* Mo substituting for Co at the Σ5 (310)[001] symmetric tilt grain boundary in fluorite CoSi2, Co substitutional site, 0.2 Å off the boundary plane, 1 solute/0.89 nm²: r2SCAN (remark: not checked against measurements; a lower, rearranged form isn't counted) segregation energy from its most stable form, off the lattice sites beside an empty Co site, in bulk CoSi2 (negative if bound) -1.61 eV
* sphalerite (zinc monosulfide), cobalt on the zinc site, total spin moment of 3 μB in the 0 charge state and 2 μB in the -1 charge state: HISS (remark: such barriers missed their lab check, and real ones can be far lower) classical electron capture barrier at charge 0 from the configuration coordinate diagram 0.10 eV, Marcus-theory energy barrier to electron capture, initial charge 0 0.09 eV
* rutile GeO2 (P42/mnm), Hg on Ge's site, charge 0, spin 1, about D2h symmetry, nucleus: O with 3 Ge at 1.87 to 1.89 Å, 4.37 Å from the atom with the most spin, mean of 2 alike: r²SCAN on HSE06 geometries nuclear quadrupole coupling constant of ¹⁷O 7.84 MHz, ∫(ρ↑ − ρ↓) dV over the atom's Voronoi cell 0.030 electrons
* hexagonal La2O3 (P-3m1), Al on La's site next to Al on La's site, charge +1, spin 1/2, about C1 symmetry, nucleus: O with 1 Al at 1.77 Å and 3 La at 2.53 to 2.66 Å, 3.04 Å from the atom with the most spin, mean of 2 alike: HSE06 a_iso(¹⁷O) -3.44 MHz, ¹⁷O anisotropic HFCC A_aniso (A∥ = A_iso + 2A_aniso) -5.01 MHz, nuclear quadrupole coupling constant of ¹⁷O -1.32 MHz, η_EFG 0.55, ∫(ρ↑ − ρ↓) dV over the atom's Voronoi cell 0.027 electrons, spin-up minus spin-down s occupation in the atom's PAW sphere 0.001 electrons
* C-type yttrium sesquioxide, fluorine–nitrogen complex (F_O–N_O), charge -1, spin 1/2, about C1 symmetry, nucleus: O with 4 Y at 2.21 to 2.30 Å, 4.56 Å from the atom with the most spin: PBEsol on HSE06 geometries (remark: this charge is never the stable one; the sign means little, as η is near 1) nuclear quadrupole coupling constant of ¹⁷O 1.08 MHz
* amorphous In-Ga mixed oxide with a molar In-to-Ga ratio of 3:1, In atom (neighbours O at 2.10, 2.20, 2.20, 2.20 and 2.39 Å; H at 1.89 Å; nearest metal In at 3.04 Å; 1.89 Å from the defect) at an O vacancy holding one H (charge +1; as H on metal; the missing O was bonded to 3 In and 1 Ga; nearest metals In at 2.1 Å, In at 2.1 Å, Ga at 2.4 Å, In at 2.6 Å and In at 3.6 Å): r2SCAN (remark: not checked against measurements; a learned potential made the glass; without the cell's charged background, about 0.2 eV higher per unit of positive charge; with the core hole its sign may differ) In 1s binding energy shift without final-state effects, relative to the In average in the defect-free film 0.50 eV, In 1s binding energy shift in the initial-state approximation, relative to the same atom without the defect 0.22 eV
* otherwise H-covered Si(111), band of the bend of SiH bonded to three Si (2 modes per cell) at the reacting site after the step Si2H6(g) → Si2H5* + H* (at two neighbouring top atoms (bare Si and bare Si)), 1.2 nm² cell: r²SCAN+rVV10 (remark: the product may have lower forms) harmonic vibrational frequency (intensity-weighted average) 627 cm-1, harmonic frequency with H replaced by D 468 cm-1
* freestanding (111)-oriented monoclinic ZrO2 (P21/c) thin film with a thickness of 6 cation layers, bare slab, 2 La_Zr + 1 V_O per 49 Å² cell, La in the 2nd cation layer: LDA on r²SCAN+rVV10 geometries (remark: the same calculation in r2SCAN+rVV10 missed its lab check) segregation energy relative to the film center (negative if favorable) -0.698 eV per La
* Hf0.5Zr0.5O2:(Ba,Nb) in the polar Pca2₁ phase, on 6.25% and 12.5% of cation sites respectively, cell and ions relaxed to zero stress, single Hf13Zr13Nb4Ba2O64 SQS cell, single-domain state, 1 along the long axis, 3 along P measured from the fluorite phase: r2SCAN (remark: not checked against measurements) piezoelectric strain coefficient d33 -1.6 pm/V, piezoelectric strain coefficient d31 -9.0 pm/V, piezoelectric strain coefficient d32 -4.3 pm/V, piezoelectric strain coefficient d15 -6.3 pm/V, piezoelectric strain coefficient d24 7.3 pm/V, d33,f (clamped film, along c) -5.10 pm/V
* amorphous indium gallium zinc oxide with an atomic ratio of In:Ga:Zn = 2:3:1, O atom (bonded to 1 In and 2 Ga at 1.83 to 2.11 Å), quenched sample no. 4, free of defects: HSE06 on r²SCAN geometries (remark: such values missed their lab check; a learned potential made the glass) ¹⁷O quadrupolar coupling constant C_Q 6.72 MHz
* Ir(acac)3* → Ir(CH3C(O)CC(CH3)O)(acac)2* + H* step on iridium (211) bearing 5.5 adsorbed CH3 per nm², 1.82 nm² cell, acac: acetylacetonate: optB88-vdW//rev-vdW-DF2 (remark: the same calculation in rev-vdW-DF2 missed its lab check on clean surfaces' barriers) transition-state energy relative to the adsorbed reactant 1.01 eV, ΔETS relative to the clean surface (gas-phase reference for both) 2.21 eV
* a single H adatom on bare anatase TiO2(101): transition-state theory on rev-vdW-DF2 with r²SCAN+rVV10's prefactor (remark: the same calculation in r2SCAN+rVV10 missed its lab check on barriers) hop frequency per pathway in the easiest direction at 25 °C 3300 s⁻¹, hop frequency per pathway in the easiest direction at 100 °C 270000 s⁻¹, hop frequency per pathway in the easiest direction at 250 °C 4.1e+07 s⁻¹, hop frequency per pathway in the easiest direction at 400 °C 6.7e+08 s⁻¹
* H3PO4 cleavage of the Si-O bond in Si(CH2CH2CF3)(OH)2-OSiH3, a cluster model of a low-k film or silane monolayer, in aqueous solution, extra explicit waters: 3, etchant: 1 M, mechanism: associative: LC-ωPBE-D3(BJ)/SMD//B3LYP-D4 (remark: this method missed its lab check) Gibbs free energy of association of the separated reactants into the reactant complex at 25 °C 18.0 kJ mol⁻¹, free energy of TS1 with respect to the isolated reactants at 25 °C (Si–O formation with 2 H transfers) 76.3 kJ mol⁻¹, free energy of the adduct intermediate relative to the isolated reactants at 25 °C 67.5 kJ mol⁻¹, relative free energy of the product complex (PC) at 25 °C, with the sum of the isolated reactants set to zero 24.6 kJ mol⁻¹
* amorphous Ga-Zn mixed oxide with a molar Ga-to-Zn ratio of 1:1, Zn atom (with a share of the trapped electrons; neighbours O at 1.89, 1.93 and 2.18 Å; nearest metal Ga at 2.40 Å; 4.86 Å from the defect) at interstitial H (charge -1; as a hydroxyl; nearest metals Zn at 2.4 Å, Ga at 2.4 Å, Zn at 2.4 Å, Zn at 2.6 Å and Ga at 3.2 Å): r²SCAN ΔSCF (remark: not checked against measurements; a learned potential made the glass; metals trap two of the electrons; includes a lasting rearrangement of the glass; without the cell's charged background, about 0.2 eV higher per unit of positive charge) ΔBE(Zn 2p) relative to the Zn mean in the defect-free film -0.42 eV
* zircon-type hafnium(IV) silicate, fluorine–lanthanum complex (F_O–La_Hf), lowest-energy configuration for each charge state: HSEsol (remark: the supercell may bias an open shell's anisotropy; not checked against measurements) min eig(Pij), elastic dipole tensor, q = +1, EF − E_VBM = 0 (positive for expansion) 22.1 eV, P2 (principal elastic dipole components ordered P1 ≤ P2 ≤ P3, positive = expansive), q = +1, EF = E_VBM 27.7 eV, largest eigenvalue of the defect force-dipole tensor at charge +1, with the Fermi level at the valence band edge (positive when the defect expands the lattice) 33.5 eV
* the aqueous cleavage of the Ga-N bond of Ga(OH)2(H2O)-NHGa(OH)2(H2O) (a cluster model of GaN) by acetic acid, 3 further explicit waters, etchant at 1 mol/L, a path on which the metal first binds the new group: r²SCAN-D4/SMD//B3LYP-D4 (remark: this method missed its lab check; the change with temperature is unreliable; the metal has fewer neighbors than in many solids, so may react far more easily than its film; the metal may hold too few waters; ωB97M-V's barriers on metals are below measured ones; forms with a further bridge, which can be much lower, were left out) log10 of the per-bond transition state theory rate in s⁻¹ at 80 °C in 1 M etchant 4.7
* amorphous In-Ga mixed oxide with a molar In-to-Ga ratio of 1:5, Ga atom (neighbours O at 1.84, 1.84, 1.85 and 1.87 Å; nearest metal Ga at 3.06 Å; 4.77 Å from the defect) at an O vacancy with one H 3.1 Å away (charge 0; as a hydroxyl; the missing O was bonded to 1 In and 2 Ga; the metals nearest to the vacant site are Ga at 1.5 Å, Ga at 1.5 Å, Ga at 3.0 Å, In at 3.0 Å and In at 3.4 Å): LAK on r²SCAN geometries (remark: a learned potential made the glass; this form is never the stable one in HSE06) s-like net spin within the atom's PAW radius 0.007 electrons, on-site p spin magnetisation within the PAW radius 0.003 electrons, d-projected spin population within the atomic PAW sphere 0.001 electrons
* SnS2 monolayer supported on a polar α-In2Se3-like In2Te3 monolayer, (2×2)/(√3×√3)R30° supercell, polar layer strained to match, polarization pointing away from SnS2 on its octahedral side: HSE06 on r²SCAN+rVV10 geometries (remark: not checked against measurements) valence band maximum relative to the vacuum above (at 0.40 of the way from Γ to K in the supercell's folded zone) -5.766 eV, contribution of layer 1 from the bottom to the valence band maximum 100 %, contribution of layer 2 from the bottom to the valence band maximum 0.00 %, lowest conduction band energy (at Γ of the folded supercell zone) minus the top vacuum energy -4.981 eV, layer-projected weight of the conduction band minimum (CBM) on layer 1 from the bottom 1 %, layer-projected weight of the conduction band minimum (CBM) on layer 2 from the bottom 99 %
* bare rhodium (111) substrate, band of the Rh-O stretch of O bonded to C and Rh (one mode per cell) at the reacting site after the step CoCp(CO)2 → Co(C5H5)(CO)* + CO*, A_cell = 1.0 nm²: PBEsol (remark: such values missed their lab check in r2SCAN+rVV10; the product may have lower forms) harm. freq. 322 cm-1
* acid dissociation [MoO2(C2H3O2)(C2H4O2)(OH)(H2O)] ⇌ [MoO3(C2H3O2)(C2H4O2)]⁻ + H2O + H⁺ in aqueous solution, ligand, in any protonation state: acetate: r²SCAN-D4/SMD//B3LYP-D4 with no outer waters and a literature proton hydration energy (remark: the same calculation in ωB97M-V/SMD missed its lab check; the method's mean absolute error on like measurements is 4.0 log units) acid ionization constant (pK_a) at 25 °C -2.8
* hydroxylated (101) surface of α-cristobalite SiO2, 4.9 OH nm⁻², all single silanols, reaction O-H* + ReF6 → O-ReF5* + HF (first ligand exchange), lateral cell area of 1.63 nm²: transition-state theory on r²SCAN+rVV10 (remark: this method missed its lab check on barriers) log₁₀ of the rate of crossing the barrier from the gas, per free site, in s⁻¹, at p = 1 Torr and T = 100 °C -2.5, log₁₀ of the rate of crossing the barrier from the gas, per free site, in s⁻¹, at p = 1 Torr and T = 200 °C -2.1, log₁₀ of the rate of crossing the barrier from the gas, per free site, in s⁻¹, at p = 1 Torr and T = 300 °C -1.7, log₁₀ of the rate of crossing the barrier from the gas, per free site, in s⁻¹, at p = 1 Torr and T = 400 °C -1.5, log10 k_ads→TS (k in s⁻¹) at 100 °C 4.1, log10 k_ads→TS (k in s⁻¹) at 200 °C 5.5
* m-zirconium(IV) oxide, bismuth on the zirconium site, total spin moment of 0 μB in the +1 charge state and 1 μB in the 0 charge state: HISS + one-dimensional multiphonon theory with HSE06 coupling (remark: one charge is never the lowest (negative U); from an extrapolated curve; other routes probably dominate; such values missed their lab check badly, and real capture can be far faster) electron-capture cross section of the +1 charge state at 300 K, direct multiphonon process 7.3e-21 cm²
* columbium carbide (No. 225), Ge_i migration: r2SCAN Q_Bader(Ge), lowest-energy state -0.54 e, magnetic moment of the germanium atom in the minimum-energy configuration 0 μ_B, relaxation volume in the lowest-energy state 21.7 Å3, shortest Ge–C interatomic distance in the most stable configuration 1.93 Å, shortest Ge–Nb interatomic distance in the most stable configuration 2.48 Å
* amorphous In-Ga-Zn oxide (In:Ga:Zn = 2:1:2), In atom (bonded to 5 O; to 4 O without the defect; 3.53 Å from the defect) at an O vacancy holding one H (charge +1; as H on metal; the missing O was bonded to 2 In and 1 Zn; nearest metals In at 2.0 Å, Zn at 2.1 Å, In at 2.1 Å, Zn at 2.9 Å and Ga at 3.6 Å): HSE06 on r²SCAN geometries (remark: such values missed their lab check, which had only other elements; a learned potential made the glass) nuclear quadrupole interaction constant C_Q(¹¹⁵In) 241 MHz